At the GFN1-xTB (tight binding) level, GeSi2 (Imma) (-1% uniaxial strain along [010]) shows a volume per atom of 22.6 Å³ per atom.